{"formula": "decomposition of chemisorbed or physisorbed CH₃CH₂CHC to surface-bound CH₃CHCHC and H on N/Ti-terminated TiN(100)", "xc": "harmonic transition-state theory on r2SCAN+rVV10//rev-vdW-DF2", "remark": "the same calculation in rev-vdW-DF2 missed its lab check on barriers", "log10 of the forward rate constant in s⁻¹ at 200 °C": 1.2, "log10 of the forward rate constant in s⁻¹ at 300 °C": 3.1, "log10 of the forward rate constant in s⁻¹ at 400 °C": 4.5, "log10 of the reverse rate constant in s⁻¹ at 300 °C, per site at unit coverages": 8.1}
{"formula": "HfI4 adsorbed on bare anatase TiO2(101)", "case": "coverage 0.86 per nm², intact", "xc": "r2SCAN+rVV10", "surface deformation energy [eV]": 2.15, "deformation energy of the adsorbate [eV]": 3.08, "adsorbate-slab interaction energy, excluding deformation energies [eV]": -7.74, "nonlocal vdW term of the adsorption energy [eV]": -0.85, "change in zero-point vibrational energy on adsorption [eV]": 0.03, "highest normal-mode wavenumber of the adsorbate in the harmonic approximation [1/cm]": 172}
{"formula": "pristine α-Al₂O₃(0001)", "case": "N atom (bonded to H, N and C; donating an H bond to O) of intact adsorbed benzotriazole, coverage 0.73 per nm²", "xc": "PBEsol ΔSCF on r2SCAN+rVV10 geometries", "remark": "not checked against measurements", "core-level N 1s binding-energy shift (relative to N bonded to H, C and N in gaseous benzotriazole) [eV]": -1.08}
{"formula": "H₂O₂ on CH₃C/Rh(111) at a precoverage of 6.0 CH₃C/nm²", "case": "1.01 nm² cell", "xc": "rev-vdW-DF2", "remark": "this method missed its lab check on clean surfaces", "Ead (negative = bound) [eV]": -0.69}
{"formula": "Pd(100) single-crystal surface", "xc": "r2SCAN+rVV10", "remark": "the slab's magnetism may be an artefact", "E_vac − EF [eV]": 5.14}
{"formula": "an isolated pair of neutral Rb and Tl atoms", "case": "lowest electronic state found, head-on collision, by centre-of-mass energy", "xc": "scalar-relativistic ωB97M-V", "remark": "not checked against measurements; lacks spin-orbit coupling, which matters here", "distance of closest approach at 1 eV [Å]": 2.526, "distance of closest approach at 3 eV [Å]": 2.249, "distance of closest approach at 10 eV [Å]": 1.897, "distance of closest approach at 30 eV [Å]": 1.571, "distance of closest approach at 100 eV [Å]": 1.240}
{"formula": "solid Ga(NH3)Cl3", "case": "molecular crystal, space group Pbca, 8 formula units per primitive cell, hypothetical packing copied from the Al analogue", "xc": "rev-vdW-DF2", "remark": "this method missed its lab check on differences between like compounds; melting and decomposition are ignored; a free molecule has an imaginary mode; this functional's sublimation energies depend on the pseudopotentials", "log10 vapour pressure (Pa) at 25 °C": -3.6, "log10 vapour pressure (Pa) at 100 °C": 0.1, "log10 vapour pressure (Pa) at 150 °C": 1.8, "log10 vapour pressure (Pa) at 200 °C": 3.1, "T_subl at p_sat = 1 Torr [K]": 434}
{"formula": "a-InGaZnO₄ (low density, 5.53 g/cc)", "case": "In atom (bonded to 5 O; 3.57 Å from the defect) at interstitial H (charge +1; as a hydroxyl; nearest metals Zn at 2.4 Å, Zn at 2.5 Å, Zn at 2.7 Å, In at 3.1 Å and Ga at 3.4 Å)", "xc": "LAK on r2SCAN geometries", "remark": "such values missed their lab check, which had only other elements; a learned potential made the glass; includes a lasting rearrangement of the glass", "C_Q(¹¹⁵In) [MHz]": 189}
{"formula": "amorphous SiO₂ surface bearing 4.1 OH per square nanometer", "case": "etch step (*O)2SiF2 + COF2(g) → (*O)SiF3 + *OCOF (COF2 breaking the Si-O back bond; once the site has reacted with 1 HF), at the Si that starts bonded to F at 1.57, F at 1.58, O at 1.59 and O at 1.61 Å, whose 1.61 Å bond breaks, 1.45 nm² cell", "xc": "r2SCAN+rVV10", "remark": "one patch of a glass that a learned potential made; one site of one small amorphous model; the surface is metastable, as it has a lower form", "interatomic distance between the newly bonded Si and F atoms in the product [Å]": 1.57, "interatomic distance between the newly bonded O and C atoms in the product [Å]": 1.32}
{"formula": "atomic Cl adsorbed on zinc-blende ZnS(110), with one H2S for each top Zn, a third of them split into SH and H", "case": "coverage 0.82 per nm²", "xc": "r2SCAN+rVV10", "remark": "the surface is metastable, as it has a lower form; at best metastable, as a reacted form is lower in r2SCAN+rVV10", "min. d(Cl–S), adsorbate Cl to surface S [Å]": 2.63, "minimum H-bond length, surface S-H···Cl (H···acceptor distance) [Å]": 2.00}
{"formula": "cubic zirconium(III) nitride (ZrN)", "sg": "Fm3̄m, No. 225", "case": "one H atom captured by the N monovacancy, H next to 6 Zr, including the vacancy's formation, H taken from H2 gas, removed N referred to the pure element", "xc": "r2SCAN", "remark": "not checked against measurements", "solution energy without ZPE correction [eV]": 2.92, "dissolution energy including zero-point vibrational energy [eV]": 2.93}
{"formula": "clean, distorted cubic TaN(100) surface", "case": "C atom (in C3H9Si; bonded to 3 H and Si; C-Si 1.89 Å; one of 2 alike) of reacted SiMe3(NHSiMe3) (split into C3H10NSi (on Ta) and C3H9Si (on Ta)), coverage 0.65 per nm²", "xc": "RPBE ΔSCF on r2SCAN+rVV10 geometries", "remark": "not checked against measurements; the thin slab distorts; the surface is metastable, as it has a lower form; the slab is probably too thin, so it may be 0.4 eV off; other products may be lower", "core-level C 1s binding-energy shift (relative to C bonded to 3 H and Si in gaseous SiMe3(NHSiMe3), after adding the adsorbate-free surface's work function) [eV]": -1.97}
{"formula": "cubic metallic silver (Ag)", "sg": "Fm3̄m, No. 225", "case": "shear displacement of 1/6[112̄] across the (111) slip plane, under 3% tensile strain along the plane's normal, counting the work against that constant stress", "xc": "RPBE on r2SCAN geometries", "remark": "not checked against measurements", "unstable stacking fault energy γ_usf with relaxation only normal to the slip plane [mJ/m²]": 53.9, "GSFE at full slip (normal relaxation only) [mJ/m²]": 9.7}
{"formula": "Ca-doped polar orthorhombic (Pca2_1) ZrO₂ with Ca on 3.12% of cation sites, compensating vacancies on 1.56% and uncompensated vacancies on 3.12% of the O sites", "case": "stress-free, one quasi-random Zr31CaO61 cell, single domain, axis 1 the long one and 3 along the polarization as counted from fluorite", "xc": "LDA", "remark": "not checked against measurements", "piezoelectric tensor component e33 [C m⁻²]": -2.16, "piezoelectric tensor component e31 [C m⁻²]": -0.50, "piezoelectric tensor component e32 [C m⁻²]": -1.59, "piezoelectric tensor component e15 [C m⁻²]": -0.02, "piezoelectric tensor component e24 [C m⁻²]": 0.76}
{"formula": "Ru(0001) under 3% of biaxial tension", "xc": "r2SCAN+rVV10", "E_vac − EF [eV]": 4.99}
{"formula": "β-carborundum", "case": "carbon-site vacancy, 3C polytype, charge +1, spin 1/2, about Cs symmetry, nucleus: Si with 3 C at 1.86 to 1.90 Å, 3.04 Å from the atom with the most spin", "xc": "PBEsol on HSE06 geometries", "remark": "not a gapped ground state in this method", "net unpaired spin inside the atomic Voronoi polyhedron [electrons]": 0.067}
{"formula": "AlN (wurtzite), Ga content 50% of cation sites", "case": "stress-free, one quasi-random Al24Ga24N48 cell, single domain", "xc": "HSE06", "remark": "not checked against measurements", "elastic stiffness constant C11 [GPa]": 386, "elastic stiffness constant C12 [GPa]": 137, "elastic stiffness constant C13 [GPa]": 102, "elastic stiffness constant C33 [GPa]": 401, "elastic stiffness constant C44 [GPa]": 109}
{"formula": "chlorine substituting for oxygen in amorphous indium gallium oxide with In:Ga = 1:5", "case": "at an O site originally bonded to Ga at 1.85 Å, Ga at 1.86 Å, In at 2.18 Å", "xc": "HSE06 (relaxed in HSE06)", "remark": "a learned potential made the glass; not checked against measurements; one site in one model; includes a lasting rearrangement of the glass", "(−/+) CTL below the CBM [eV]": -0.52}
{"formula": "reaction P2* → 2 P* on Al-terminated θ-CuAl2(001)", "xc": "optB88-vdW//rev-vdW-DF2", "remark": "the same calculation in rev-vdW-DF2 missed its lab check; the surface itself rearranges", "activation energy from the adsorbed reactant [eV]": 0.30}
{"formula": "a Se vacancy near the interface of amorphous HfO2 on monolayer WSe2", "case": "1.6 Å into the monolayer WSe2 from interface 1, at a site bonded to 3 W", "xc": "TASK", "remark": "one site in one model; shallow levels aren't counted", "q_stable at EF = EV(monolayer WSe₂) [e]": 0.00, "ground-state defect charge q with εF at the monolayer WSe₂ conduction-band minimum [e]": -1}
{"formula": "bare Cu(111)", "case": "reaction [C2H2N3]* + HfCp(NMe2)3 → NMe2* + [C2H2N3]Hf(C5H5)(NMe2)2* (HfCp(NMe2)3 = (cyclopentadienyl)tris(dimethylamido)hafnium) at a full inhibitor layer of 1,2,4-triazole (bound by triazole → C2H2N3* + ½ H2; 5.4 per nm²), 1.48 nm² cell, gas at 10 Pa", "xc": "transition-state theory on rev-vdW-DF2//r2SCAN+rVV10", "remark": "not checked against measurements; a structure isn't fully relaxed; from a constrained structure, not a true saddle; the final products' energy is unknown; with estimated vibrations", "common logarithm of the net per-site reaction rate in s⁻¹ at 150 °C, competition from other reactions ignored": -26.0, "common logarithm of the net per-site reaction rate in s⁻¹ at 250 °C, competition from other reactions ignored": -21.4, "common logarithm of the net per-site reaction rate in s⁻¹ at 350 °C, competition from other reactions ignored": -18.4}
{"formula": "substitutional S on Al sites at the Al₃Sc(111)/TaN(0001) interface (WC-type TaN, Ta-terminated)", "case": "most stable site, one solute atom per 0.87 nm², matched at 1:4 surface cells, rotated by 0°, TaN strained by -1.6% and -1.6%", "xc": "r2SCAN", "remark": "an idealized interface, with no sites tried inside the TaN", "nearest Sc neighbour distance from the S solute [Å]": 2.67, "nearest Al neighbour distance from the S solute [Å]": 2.92, "Q_Bader(S solute) [e]": -1.42, "site volume of the S solute from Voronoi tessellation [Å³]": 17.5}
{"formula": "atomic oxygen adsorbed on iridium (211) with oxygen preadsorbed at 7.7 atoms/nm²", "case": "1.82 nm² cell", "xc": "r2SCAN+rVV10//rev-vdW-DF2", "remark": "the same calculation in rev-vdW-DF2 missed its lab check on clean surfaces; the clean surface's cell may differ in width", "adsorption energy difference from the bare surface (positive if weaker) [eV]": 1.31}
{"formula": "tetragonal Al₃Hf", "sg": "I4/mmm, No. 139", "case": "substitutional O (O_Al) in the off-centre configuration, the 4d Al site, D022 structure", "xc": "RPBE + defect scattering theory", "remark": "not checked against measurements; another form has nearly the same energy", "direction-averaged residual resistivity per atomic percent in the dilute limit [μΩ cm per at.%]": 43.1}
{"formula": "Si₂H₆(ads) on Mo(321)", "xc": "r2SCAN+rVV10//rev-vdW-DF2", "remark": "the same calculation in rev-vdW-DF2 missed its lab check; some starts fell apart, so it may be short-lived", "Ead (negative = bound) [eV]": -3.17, "formation energy with SiH₄(g) and H₂(g) as reference states [eV]": -3.05}
{"formula": "the gas-phase dissociative ionization e⁻ + MoCpBr → MoCp + Br⁺ + 2 e⁻", "xc": "PBE0-D3(BJ)//ωB97X-D3(BJ)", "remark": "not checked against measurements", "thermochemical reaction threshold ΔE(0 K) [eV]": 16.43}
{"formula": "Al-doped antipolar orthorhombic Pbca Hf₀.₅Zr₀.₅O₂ with 6.25% Al on the cation sites and 1.56% charge-compensating O vacancies on the O sites", "case": "clamped to the polar phase's (001) plane at -2% biaxial strain, in its own lowest orientation, one quasi-random Hf15Zr15Al2O63 cell", "xc": "r2SCAN", "remark": "not checked against measurements", "ΔE vs. polar Pca21 film [meV per formula unit]": -19.1}
{"formula": "cubic Y2O3", "sg": "Ia-3", "case": "interstitial Pd", "xc": "DD-RSH-CAM", "remark": "a lower state may be missing; less sure for a partly filled d or f shell; the carriers may be the host's own; a charge may not be stable; the host's gap may be too wide; this method missed its lab check", "(3−/2−) CTL above the VBM [eV]": 6.66, "(3−/2−) CTL below the CBM [eV]": 0.42}
{"formula": "amorphous In-Ga-Zn oxide (In:Ga:Zn = 1:4:1)", "case": "Ga atom (bonded to 4 O; 2.86 Å from the defect) at interstitial H (charge +1; as a hydroxyl; nearest metals Ga at 2.4 Å, Ga at 2.6 Å, In at 2.6 Å, Ga at 2.8 Å and Ga at 2.9 Å)", "xc": "r2SCAN", "remark": "not checked against measurements; a learned potential made the glass; includes a lasting rearrangement of the glass; without the cell's charged background, about 0.2 eV higher per unit of positive charge; with the core hole its sign may differ", "Ga 1s XPS binding energy shift (initial-state approximation) referenced to the mean of all Ga sites in the defect-free film [eV]": -0.29, "initial-state Ga 1s core-level binding energy shift relative to the same atom in the defect-free structure [eV]": -0.01}
{"formula": "Re on Mo's site in free-standing monolayer MoSi2N4", "xc": "HSE06", "remark": "a carrier spreads over the cell; such sites, shapes and spins missed their lab check", "μ_spin, net, at charge 0 [μ_B]": 1, "distance from Re to the nearest N atom, charge state q = 0 [Å]": 2.05, "Bader charge of the Re atom in charge state 0 [e]": 1.72}
{"formula": "single Ru-for-Co substitution 0.9 Å under the mixed Co–Si termination of CoSi(100)", "xc": "RPBE on rescaled rev-vdW-DF2 geometries", "remark": "the same calculation in rev-vdW-DF2 missed its lab check on pure metals; the clean slab may be magnetic", "reaction energy for substituting Ru for Co, consuming solid Ru and forming ferromagnetic solid Co [eV]": -0.12}
{"formula": "5-layer stack of BN in Ab Ca Bc Cb Ba stacking", "case": "sites lettered from the bottom, anions in capitals", "xc": "rev-vdW-DF2", "remark": "not checked against measurements", "site-averaged electrostatic potential difference φ_2 − φ_1 (layers indexed bottom to top) [mV]": -108.2, "site-averaged electrostatic potential difference φ_3 − φ_2 (layers indexed bottom to top) [mV]": -137.1, "site-averaged electrostatic potential difference φ_4 − φ_3 (layers indexed bottom to top) [mV]": -1.4, "site-averaged electrostatic potential difference φ_5 − φ_4 (layers indexed bottom to top) [mV]": 105.0}